Simulation summary

We ran WC on Ca8CoPt [Fm-3m] and found that its DOS within ~0.4 eV of E_F is 0.802 states/eV per atom.

When TaNbPt2Pd8 [C2/m] (+1.5% uniaxial strain parallel to [100]) is calculated with r2SCAN+SOC, the DOS within ~0.4 eV of E_F is 0.596 states/eV per atom.

When SiGe [Iba2] is calculated with LDA, the DOS within ~0.4 eV of E_F is 0.189 states/eV per atom, the maximum zone-centre phonon frequency ω_max of the modelled cell is 431.6 cm^-1 and the enthalpy of mixing ΔH_mix with respect to pure Ia-3 silicon and Ia-3 germanium is 18.19 meV per atom.

We ran PBEsol on W3Mo3Al2C4 [P3m1] and found that its DOS within ~0.4 eV of E_F is 0.724 states/eV per atom, its VRH shear modulus G is 108.2 GPa, its aggregate Young's modulus Y (VRH) is 282.3 GPa, its elastic stiffness coefficient c11 is 367.2 GPa, its elastic stiffness coefficient c12 is 159.7 GPa and its elastic stiffness coefficient c13 is 184.2 GPa.